Hf5Te4 in I4/m; r2SCAN meta-GGA; shear modulus μ: 37 GPa; Young's modulus E: 98 GPa
Mg2N11Ti8 in P-1; r2SCAN meta-GGA; shear modulus μ: 183 GPa; Young's modulus E: 440 GPa
BrNTi in P4/nmm; r2SCAN meta-GGA; shear modulus μ: 19 GPa; Young's modulus E: 47 GPa
KSr2Hg2V3O12 in I41/acd; r2SCAN meta-GGA; shear modulus μ: 24 GPa; Young's modulus E: 66 GPa
Ge2Si8Ta2W3 in I4/mmm; r²SCAN+rVV10; shear modulus μ: 182 GPa; Young's modulus E: 424 GPa
BiInS2 in R-3m; r2SCAN meta-GGA; shear modulus μ: 22 GPa; Young's modulus E: 55 GPa
Nd2Te3 in Pnma; r²SCAN+rVV10; shear modulus μ: 29 GPa; Young's modulus E: 74 GPa
MnO4Zn3 in P3m1; r²SCAN+U; shear modulus μ: 37 GPa; Young's modulus E: 101 GPa
BaBiK in P6_3/mmc; r2SCAN meta-GGA; shear modulus μ: 13 GPa; Young's modulus E: 32 GPa
In2Ir4Sb3Ta3 in P-43m; r²SCAN+rVV10; shear modulus μ: 69 GPa; Young's modulus E: 183 GPa
LaSTe in P4/nmm; r2SCAN meta-GGA; shear modulus μ: 31 GPa; Young's modulus E: 80 GPa
CoPRuS in Pmn2_1; r2SCAN meta-GGA; shear modulus μ: 67 GPa; Young's modulus E: 174 GPa
AlBa2BiS5 in Pnma; r2SCAN meta-GGA; shear modulus μ: 20 GPa; Young's modulus E: 49 GPa
Ca2LuSSe2 in P-3m1; r2SCAN meta-GGA; shear modulus μ: 45 GPa; Young's modulus E: 110 GPa
Cs6PdH2 in P-3m1; r²SCAN+rVV10; shear modulus μ: 1 GPa; Young's modulus E: 3 GPa
C9Sc2TiZr6 in P-31m; r2SCAN meta-GGA; shear modulus μ: 146 GPa; Young's modulus E: 356 GPa
Cu3TiTa3O11 in P6322; r²SCAN+U; shear modulus μ: 42 GPa; Young's modulus E: 119 GPa
HgO3Sb in P4_12_12; r2SCAN meta-GGA; shear modulus μ: 66 GPa; Young's modulus E: 168 GPa
RbGeF3 in Pna21; r2SCAN meta-GGA; shear modulus μ: 7 GPa; Young's modulus E: 18 GPa
NiSnSe in P213; r²SCAN+rVV10; shear modulus μ: 56 GPa; Young's modulus E: 143 GPa
CaFLaO4 in Cm; r2SCAN meta-GGA; shear modulus μ: 52 GPa; Young's modulus E: 134 GPa
CsGa2SbTe2 in P-4m2; r²SCAN+rVV10; shear modulus μ: 20 GPa; Young's modulus E: 49 GPa
NiO36Sr18Ti8 in Fmmm; r2SCAN meta-GGA; shear modulus μ: 82 GPa; Young's modulus E: 205 GPa
Cs2Hg2MgTe4 in I222; r²SCAN+rVV10; shear modulus μ: 10 GPa; Young's modulus E: 26 GPa
HfN2Zr in R-3m; r2SCAN meta-GGA; shear modulus μ: 161 GPa; Young's modulus E: 404 GPa
LiZr2Ir2CuSn2 in R3m; r²SCAN+rVV10; shear modulus μ: 50 GPa; Young's modulus E: 136 GPa
monoclinic AlNbO4; r2SCAN meta-GGA; shear modulus μ: 82 GPa; Young's modulus E: 216 GPa
Y5Ni4AuSnSb4 in I-4; r2SCAN meta-GGA; shear modulus μ: 55 GPa; Young's modulus E: 138 GPa
CuAlO2 in I-4m2; r²SCAN+U; shear modulus μ: 30 GPa; Young's modulus E: 83 GPa
KNaNi2O4 in C2/m; r²SCAN+U; shear modulus μ: 73 GPa; Young's modulus E: 180 GPa
Mn3Fe4Co8Ni in Pm-3m; r2SCAN meta-GGA; shear modulus μ: 119 GPa; Young's modulus E: 298 GPa
Pa3PdSn3Tc2 in P-62m; r2SCAN meta-GGA; shear modulus μ: 43 GPa; Young's modulus E: 116 GPa